Simulation summary

At the the study of a defect (r²SCAN, against HSE06's band edges) level, palladium on the silicon site (Pd_{Si}) in wurtzite SiC shows a defect formation enthalpy at mid-gap E_F under the growth conditions most favourable to the defect of 5.77 eV.
At the the study of a defect (r²SCAN, against HSE06's band edges) level, an interstitial zinc atom (Zn_{i}) in cubic In4GeSe4 (space group Pa-3, cubic) shows a defect formation enthalpy at mid-gap E_F under the growth conditions most favourable to the defect of 0.32 eV and an interstitial formation energy at mid-gap (elemental reference) of -0.02 eV.
According to the study of a defect (r²SCAN, against HSE06's band edges), Cr on Bi's site in Aurivillius-phase SrBi2Ta2O9 (space group Cmc21) has a defect formation enthalpy at mid-gap E_F under the growth conditions most favourable to the defect of 1.76 eV.
According to the study of a defect (r²SCAN+rVV10, against HSE06's band edges, with one trapped carrier's self-interaction removed), thallium on the cadmium site (Tl_{Cd}) in orthorhombic BeCdTe2 (space group Pna2_1, orthorhombic) has a defect formation enthalpy at mid-gap E_F under the growth conditions most favourable to the defect of 0.83 eV.
According to the study of a defect (r²SCAN, against HSE06's band edges), Co on Si's site in Cu2ZnSiTe2Se2 (space group C2) has a defect formation enthalpy at mid-gap E_F under the growth conditions most favourable to the defect of 1.00 eV.
According to the study of a defect (r²SCAN, against HSE06's band edges), an interstitial nickel atom (Ni_{i}) in triclinic CuAg2AsO4 (space group P1, triclinic) has a defect formation enthalpy at mid-gap E_F under the growth conditions most favourable to the defect of 2.23 eV and an interstitial formation energy at mid-gap (elemental reference) of 0.36 eV.
According to the study of a defect (r²SCAN, against HSE06's band edges), an interstitial sodium atom (Na_{i}) in trigonal In4Sc2O9 (space group P-3c1, trigonal) has a defect formation enthalpy at mid-gap E_F under the growth conditions most favourable to the defect of 0.61 eV and a formation energy of interstitial Na at mid-gap, referenced to elemental Na of -0.75 eV.
According to the study of a defect (r²SCAN+rVV10, against HSE06's band edges), interstitial N in Mg2CdSeS2 (space group Cmc21) has a defect formation enthalpy at mid-gap E_F under the growth conditions most favourable to the defect of 4.02 eV and an interstitial formation energy at mid-gap (elemental reference) of 2.99 eV.
At the the study of a defect (r²SCAN, against HSE06's band edges) level, an interstitial iron atom (Fe_{i}) in orthorhombic MgB7 (space group Imma, orthorhombic) shows a defect formation enthalpy at mid-gap E_F under the growth conditions most favourable to the defect of 2.44 eV and an interstitial formation energy at mid-gap (elemental reference) of 2.02 eV.
According to the study of a defect (r²SCAN, against HSE06's band edges), chromium on the silicon site (Cr_{Si}) in orthorhombic Mg2GeSiN4 (space group Pmn2_1, orthorhombic) has a defect formation enthalpy at mid-gap E_F under the growth conditions most favourable to the defect of 0.61 eV.
At the the study of a defect (r²SCAN, against HSE06's band edges) level, arsenic on the sulfur site (As_{S}) in cubic ordered Mg0.75Cd0.25S (space group P-43m, cubic) shows a defect formation enthalpy at mid-gap E_F under the growth conditions most favourable to the defect of 2.07 eV.
According to the study of a defect (r²SCAN, against HSE06's band edges), phosphorus on the silicon site (P_{Si}) in beta-Si3N4 (space group P6_3/m, hexagonal) has a defect formation enthalpy at mid-gap E_F under the growth conditions most favourable to the defect of 1.33 eV.
According to the study of a defect (r²SCAN+rVV10, against HSE06's band edges), Bi on Se's site in Ge4SeS3 (space group P-1) has a defect formation enthalpy at mid-gap E_F under the growth conditions most favourable to the defect of 1.77 eV.
According to the study of a defect (r²SCAN, against HSE06's band edges), an interstitial oxygen atom (O_{i}) in monoclinic Be2Si2AsP3 (space group C2, monoclinic) has a defect formation enthalpy at mid-gap E_F under the growth conditions most favourable to the defect of 3.15 eV and an interstitial formation energy at mid-gap (elemental reference) of -1.96 eV.
At the the study of a defect (r²SCAN, against HSE06's band edges) level, copper on the magnesium site (Cu_{Mg}) in orthorhombic MgPb2O5 (space group Cmcm, orthorhombic) shows a defect formation enthalpy at mid-gap E_F under the growth conditions most favourable to the defect of -0.21 eV and an E_form (lowest-energy defect site, midgap E_F, growth conditions favouring the defect) of -0.21 eV.
At the the study of a defect (r²SCAN, against HSE06's band edges, with one trapped carrier's self-interaction removed) level, an interstitial lithium atom (Li_{i}) in triclinic MoBi14O24 (space group P1, triclinic) shows a defect formation enthalpy at mid-gap E_F under the growth conditions most favourable to the defect of 0.39 eV and an interstitial formation energy at mid-gap (elemental reference) of -1.96 eV.
At the the study of a defect (r²SCAN, against HSE06's band edges) level, Ag on Cd's site in CdZnSi2P4 (space group I-4) shows a defect formation enthalpy at mid-gap E_F under the growth conditions most favourable to the defect of 0.26 eV.
At the the study of a defect (r²SCAN, against HSE06's band edges) level, Si on P's site in BaSn(PO4)2 (space group C2/m) shows a defect formation enthalpy at mid-gap E_F under the growth conditions most favourable to the defect of 0.83 eV.
At the the study of a defect (r²SCAN, against HSE06's band edges, with one trapped carrier's self-interaction removed) level, an interstitial chlorine atom (Cl_{i}) in tetragonal Ag6SiO8S (space group I4_1/amd, tetragonal) shows a defect formation enthalpy at mid-gap E_F under the growth conditions most favourable to the defect of 2.00 eV and an interstitial formation energy at mid-gap (elemental reference) of 0.73 eV.
At the the study of a defect (r²SCAN, against HSE06's band edges) level, manganese on the tin site (Mn_{Sn}) in orthorhombic ordered Sn0.75Ge0.25O2 (space group Immm, orthorhombic) shows a defect formation enthalpy at mid-gap E_F under the growth conditions most favourable to the defect of 0.22 eV.
At the the study of a defect (r²SCAN, against HSE06's band edges, with one trapped carrier's self-interaction removed) level, antimony on the tin site (Sb_{Sn}) in orthorhombic SnZrO4 (space group Cmmm, orthorhombic) shows a defect formation enthalpy at mid-gap E_F under the growth conditions most favourable to the defect of -1.02 eV.
At the the study of a defect (r²SCAN, against HSE06's band edges) level, cobalt on the aluminum site (Co_{Al}) in cubic ordered Ga0.25Al0.75P (space group P-43m, cubic) shows a defect formation enthalpy at mid-gap E_F under the growth conditions most favourable to the defect of 1.60 eV.
At the the study of a defect (r²SCAN+rVV10, against HSE06's band edges) level, sodium on the lead site (Na_{Pb}) in monoclinic Pb2Rb2Se3 (space group C2/c, monoclinic) shows a defect formation enthalpy at mid-gap E_F under the growth conditions most favourable to the defect of -0.46 eV.
At the the study of a defect (r²SCAN, against HSE06's band edges) level, an interstitial cobalt atom (Co_{i}) in triclinic TaBiO4 shows a defect formation enthalpy at mid-gap E_F under the growth conditions most favourable to the defect of 1.11 eV and a formation energy of interstitial Co at mid-gap, referenced to elemental Co of 1.10 eV.
According to the study of a defect (r²SCAN+rVV10, against HSE06's band edges), silicon on the tellurium site (Si_{Te}) in rhombohedral ScSb3Te6 (space group R-3m, rhombohedral) has a defect formation enthalpy at mid-gap E_F under the growth conditions most favourable to the defect of 1.73 eV.
According to the study of a defect (r²SCAN, against HSE06's band edges), an interstitial hydrogen atom (H_{i}) in trigonal Cu2Mg2Ca3P4 (space group P-3m1, trigonal) has a defect formation enthalpy at mid-gap E_F under the growth conditions most favourable to the defect of 1.04 eV.
According to the study of a defect (r²SCAN, against HSE06's band edges), tin on the bismuth site (Sn_{Bi}) in bismutocolumbite (NbBiO4) has a defect formation enthalpy at mid-gap E_F under the growth conditions most favourable to the defect of 1.06 eV.
According to the study of a defect (r²SCAN, against HSE06's band edges), interstitial Pd in AgCuHgGeTe4 (space group I-4) has a defect formation enthalpy at mid-gap E_F under the growth conditions most favourable to the defect of 1.17 eV and an interstitial formation energy at mid-gap (elemental reference) of 0.30 eV.
According to the study of a defect (r²SCAN, against HSE06's band edges), zinc on the aluminum site (Zn_{Al}) in chalcopyrite AlCuTe2 has a defect formation enthalpy at mid-gap E_F under the growth conditions most favourable to the defect of -0.44 eV.
According to the study of a defect (r²SCAN+rVV10, against HSE06's band edges), interstitial P in Ca4Bi2O (space group I4/mmm) has a defect formation enthalpy at mid-gap E_F under the growth conditions most favourable to the defect of 1.70 eV and an interstitial formation energy at mid-gap (elemental reference) of 1.03 eV.
According to the study of a defect (r²SCAN+rVV10, against HSE06's band edges), bismuth on the tellurium site (Bi_{Te}) in monoclinic HgAg2SiTe2Se2 (space group C2, monoclinic) has a defect formation enthalpy at mid-gap E_F under the growth conditions most favourable to the defect of 1.21 eV.
According to the study of a defect (r²SCAN+rVV10, against HSE06's band edges), an interstitial lithium atom (Li_{i}) in triclinic Bi10Ca2O17 (space group P1, triclinic) has a defect formation enthalpy at mid-gap E_F under the growth conditions most favourable to the defect of 0.05 eV and an interstitial formation energy at mid-gap (elemental reference) of -2.01 eV.